Crystal & Symmetry & Case & Theory & Remark & Result \\
\hline
NaLi2InP2 & P-3m1 & - & r2SCAN & - & calculated smallest direct gap 1.153 eV \\
monoclinic Rb$_2$BiSbO$_4$ & C2 & -3% axial strain in the [100] direction & RS-DDH+SOC & - & calculated band gap 3.85 eV \\
tetragonal TaNi intermetallic & P4/mmm & constrained to the TaPd lattice & r²SCAN+rVV10 & - & net moment 0.14 μB/atom \\
Cd4MnSe2Te3 & Imm2 & - & HSE06 & not the ground state & energy of formation -0.68 eV/atom \\
Zn2Cd2SeTe3 & Amm2 & - & N12-SX & - & calculated band gap 1.38 eV \\
tetragonal LaPdInGa$_2$ intermetallic & I$\bar{4}$m2 & - & SevenNet-l3i5 (machine-learned potential) & - & lowest optical phonon at the zone centre (negative if imaginary) 47.07 cm⁻¹ \\
orthorhombic Hf$_3$ZrCN$_3$ & Pmmm & - & PBEsol & - & bulk modulus 277 GPa \\
tetragonal BaZnGaSi$_2$ (barium zinc gallium silicide) & I$\bar{4}$m2 & - & PBEsol & - & elastic constant C33 119.8 GPa; elastic constant C44 57.40 GPa; Drude plasma energy (mean over directions) 4.505 eV; Drude plasma energy (in the basal plane) 5.225 eV; Drude plasma energy (along c) 2.507 eV; resistivity times mean free path, ρλ (mean over directions) 22.53 10⁻¹⁶ Ω m² \\
NOF & P212121 & at 1.5 GPa & HSE06+D3(BJ) & doubtful: the cells may differ in a second way, such as a distortion that only some of them made, so their differences needn't come from the stated change & calculated band gap 4.39 eV \\
orthorhombic AgSn$_5$ intermetallic & Cmmm & - & AM05 & - & energy of formation 0.03 eV/atom \\
GaAl3P2Bi2 & R3m & -0.75% biaxial strain in the (0001) plane & SG4 & - & energy relative to the unstrained cell 1.124 meV/atom; mean in-plane stress, positive in tension -0.923 GPa \\
Na3In3SeS5 & P31m & at 1.5 GPa & r²SCAN+SOC & - & calculated band gap 2.37 eV \\